[PBE+D3(BJ)] InGa2Se2S (No. 8), 2D sheet, 1L: electron affinity χ = 4.00 eV
[r2SCAN+rVV10] RbSn2AsBr2 (No. 187), substitutional tellurium impurity at the bromine site (Te_Br), 1 of 8 replaced (remark: doubtful: the moment doesn't fit the electron count, so bands are partly filled on this k-mesh): total magnetic moment per cell = 0.748 μB, highest spin magnetic moment among all atomic sites = 0.075 μB
[vdW-DF-C09] Ge2SiN4 (No. 11), (010)-oriented surface, d_slab = 6.0 Å: calculated energy gap = 1.37 eV
[LDA] MoRuN2 (P63/mmc), neutral N vacancy, 32-atom cell, from the pure elements (remark: doubtful: it includes the strain energy of another functional's geometry): defect formation enthalpy ΔHf = 1.20 eV
[PBEsol] ordered Sc0.5In0.5N, (110)-oriented film, around 9 Å thick, {100} surface in the parent cubic setting: ionisation energy = 3.89 eV
[PBEsol] ordered Cd0.5Zn0.5O (No. 156), neutral cadmium on the zinc site (Cd_Zn) (site 2 of 3), 36-atom supercell, referenced to the pure elements: defect formation enthalpy ΔHf = 0.76 eV
[PBE] Ti4N4SO (No. 8), substitutional silicon impurity at the nitrogen site (Si_N) (site 1 of 2), 1 of 12 replaced: substitutional energy = 1.88 eV
[WC] CsKSe (No. 216), (110)-oriented surface, d_slab = 11.3 Å (remark: doubtful: it includes the strain energy of another functional's geometry): E_surf = 0.18 J/m2
[HSE06] AlBN2 (No. 156), substitutional iron impurity at the aluminum site (Fe_Al), doped at 1 in 9, biaxially strained by -1.6% in the (0001) plane: calculated energy of the lowest unoccupied state relative to the highest occupied state = 3.110 eV, total magnetic moment per cell = 5 μB, highest spin magnetic moment among all atomic sites = 3.817 μB
[r2SCAN] Sc2In2GaN5 (No. 8), substitutional sulfur impurity at the nitrogen site (S_N) (site 4 of 5), 1 of 15 replaced: a-axis lattice constant = 10.68 angstrom, b = 3.213 angstrom, lattice parameter c = 7.985 angstrom, average distance from the impurity site to the 6 nearest atoms = 2.508 angstrom, per-atom volume change ΔV/V0 = 5.726 %
[PBEsol] Ga6AlIn5As3Sb9 (No. 8): ΔHf = -0.13 eV atom⁻¹
[r2SCAN] NiFe (No. 5): density of states N(E) averaged over approximately EF ± 0.2 eV = 0.486 states/eV per atom, spin polarisation in the vicinity of the Fermi level = -47.25 %, highest spin magnetic moment among all atomic sites = 2.944 μB [experiment: Fe0.5Ni0.5 (alloy, Fm-3m): ordered moment = 2.54 μB (single crystal, for Fe, 300 K, disordered, neutron scattering)]